{"formula": "BeZnS₂", "sg": "P4̄m2", "xc": "PBEsol", "lowest zone-center optical phonon frequency (negative if imaginary) [cm-1]": 144.2, "average ε∞": 5.750, "n∞ (orientational average)": 2.398, "double refraction (ne − no)": 0.026}
{"formula": "Ag", "sg": "Fm3̄m", "case": "(001) in-plane biaxial strain of -0.75%", "xc": "WC", "c-axis resistivity–mean free path product [10⁻¹⁶ Ω m²]": 8.320}